Simulation summary

HISS gives Pt on Si's site next to interstitial F in diamond cubic Si [Fd-3m] (net spin 0 μB at charge +1 and 1 μB at charge 0, in a metastable form at charge +1) (remark: such values missed their lab check) a reorganisation energy λ for q = +1, starting at the q = 0 equilibrium geometry of 0.13 eV, a Huang–Rhys factor in charge state +1, starting from the geometry of charge state 0 of 6.4, an effective vibrational energy ħΩ of the charge +1 state along the +1/0 configuration coordinate of 21 meV, a reorganisation energy λ for q = 0, starting at the q = +1 equilibrium geometry of 0.13 eV, a Huang–Rhys factor in charge state 0, starting from the geometry of charge state +1 of 6.3 and an effective vibrational energy ħΩ of the charge 0 state along the +1/0 configuration coordinate of 21 meV. DD-r²SCAN predicts that Ta_{Hf}-Ba_{Hf} in monoclinic HfO2 [P2_1/c, monoclinic] (total spin moment of 1 μB in the -2 charge state and 2 μB in the -3 charge state) (remark: the spin is unsure; the pair isn't bound at some charges; such values missed their lab check) has a reorganisation energy λ for q = -2, starting at the q = -3 equilibrium geometry of 0.88 eV, a Huang–Rhys factor in charge state -2, starting from the geometry of charge state -3 of 19, an effective vibrational energy ħΩ of the charge -2 state along the -2/-3 configuration coordinate of 40 meV, a reorganisation energy λ for q = -3, starting at the q = -2 equilibrium geometry of 0.79 eV, a Huang–Rhys factor in charge state -3, starting from the geometry of charge state -2 of 17 and an effective vibrational energy ħΩ of the charge -3 state along the -2/-3 configuration coordinate of 38 meV. hybrid DFT (HSE06) gives Nb on Zr's site in monoclinic ZrO2 [P21/c] (net spin 1 μB at charge 0 and 2 μB at charge -1) (remark: such values missed their lab check) a reorganisation energy λ for q = 0, starting at the q = -1 equilibrium geometry of 0.88 eV, a Huang–Rhys factor in charge state 0, starting from the geometry of charge state -1 of 15, an effective vibrational energy ħΩ of the charge 0 state along the 0/-1 configuration coordinate of 54 meV, a reorganisation energy λ for q = -1, starting at the q = 0 equilibrium geometry of 0.83 eV, a Huang–Rhys factor in charge state -1, starting from the geometry of charge state 0 of 14 and an effective vibrational energy ħΩ of the charge -1 state along the 0/-1 configuration coordinate of 51 meV. DFT (r2SCAN) predicts that H_{i}-Zn_{Al} in wurtzite AlN (total spin moment of 1 μB in the +1 charge state and 0 μB in the 0 charge state) (remark: one charge would lose its carrier to a band; from an extrapolated curve; such values missed their lab check) has a reorganisation energy λ for q = +1, starting at the q = 0 equilibrium geometry of 0.34 eV and a Huang–Rhys factor in charge state +1, starting from the geometry of charge state 0 of 5.6.